DFT results

According to HSE06 ΔSCF on r2SCAN+rVV10 geometries, a Zr atom (bonded to 4 N, and to 2 O of the surface) of intact adsorbed Zr(NEtMe)4 on hydroxylated monoclinic ZrO2(-111), with 4.5 bridging OH per nm² (coverage 0.75 per nm²) (remark: not checked against measurements; a bond of the surface opens; less sure for a transition metal in a compound) has a core-level Zr 3d5/2 binding-energy shift (relative to Zr bonded to 4 N in gaseous Zr(NEtMe)4) of 0.59 eV.